DFT results

r²SCAN+rVV10 run on layered hexagonal (held flat) Zn0.67Mg0.33O with Se on 4.17% of the anion sites, no applied stress, one SQS realization with cell contents Zn32Mg16O46Se2 finished: average QTAIM atomic charge of Zn = 1.27 e, average QTAIM atomic charge of Mg = 1.74 e, average QTAIM atomic charge of O = -1.45 e, average QTAIM atomic charge of Se = -0.93 e
r²SCAN+rVV10 run on sphalerite-structure ZnO:(Na,Y) with 4.17 at.% Na and 4.17 at.% Y relative to all cations, no applied stress, one SQS realization with cell contents Zn44Na2Y2O48 finished: average QTAIM atomic charge of Zn = 1.27 e, average QTAIM atomic charge of Y = 2.14 e, average QTAIM atomic charge of Na = 0.85 e, average QTAIM atomic charge of O = -1.29 e